Simulation summary

At the GGA-PBEsol level, a two-dimensional crystal of BaSb2Te4 shows a CBM effective mass of 0.11 m_e.